Simulation summary

## orthorhombic GeAsSe (Pnna), Au_i defect
HSE results
remark: this charge state isn't settled
nearest-neighbour Au–Se distance, charge state -2: 2.41 Å